Simulation summary

| compound | symmetry | system | method | remark | result |
|---|---|---|---|---|---|
| PbHfO3 | Ima2 | +3% shear strain between [001] and [010] | DFT-HSE06 | - | mean electron effective mass 0.41 electron masses |
| At1 Br2 I1 | #36 | - | rVV10 | - | volume 39.3 Å³ per atom |
| Pb1 S4 Sn2 Zn1 | #10 | constrained to the PbSn$_{2}$ZnSe$_{4}$ lattice | N12 | - | theoretical band gap 0.26 eV |
| Al2 Co1 Pd6 | #69 | -2% (001) biaxial strain | DFT-PBEsol | - | density of states within about 0.2 eV of the Fermi level 0.840 states/eV per atom; spin polarisation near the Fermi level -57.56 %; largest spin moment on one atom 1.708 μB; energy relative to the unstrained cell 7.953 meV/atom; mean in-plane stress, positive in tension -4.896 GPa |
| B1 Rh2 | #58 | at 4 GPa | DFT-r2SCAN | - | density of states within about 0.2 eV of the Fermi level 0.803 states/eV per atom |
| La2Lu2Ge2O | I4/mmm | - | DFT-PBEsol | - | density 8.280 g/cm³; mean distance to the nearest neighbour 2.611 Å; lattice constant a 4.445 Å; lattice constant c 16.02 Å; mean distance from the Lu site to its 2 nearest neighbours 2.222 Å |
| β-NaFeO2-type ZnGeN$_{2}$ | - | uniaxial [001] strain of +2%, laterally clamped | mBJ | - | mean electron effective mass 0.24 electron masses |
| Cd1 Ge1 O6 Te1 | #163 | - | DFT-r2SCAN | - | density 6.283 g/cm³; mean distance to the nearest neighbour 1.953 Å; lattice constant a 5.054 Å; lattice constant c 9.763 Å |
| F1 Mg6 N1 Si2 | #225 | -1.6% (111) biaxial strain | PET-MAD-S 1.6 (machine-learned potential) | - | energy relative to the unstrained cell 4.060 meV/atom; mean in-plane stress, positive in tension -2.748 GPa |
| Cu3 Mn1 | #221 | - | DFT-PBEsol | not the ground state | density of states within about 0.2 eV of the Fermi level 0.741 states/eV per atom; mean Fermi velocity 3.150 10⁵ m/s; spin polarisation near the Fermi level -70.03 %; shear modulus (Hill average) 54.28 GPa; Young's modulus (Hill average) 144.9 GPa; elastic constant C11 179.5 GPa |
| ordered MgSnS$_{1.5}$Se$_{0.5}$ | #166 | - | DFT-HSE06 | - | theoretical band gap 0.28 eV |
| In1 Sr1 | #221 | - | DFT-HSE06 | - | density of states within about 0.2 eV of the Fermi level 0.409 states/eV per atom; mean Fermi velocity 10.16 10⁵ m/s; shear modulus (Hill average) 18.20 GPa; Young's modulus (Hill average) 45.25 GPa; energy relative to the R-3m structure -95.76 meV/atom; Poisson's ratio (Hill average) 0.243 |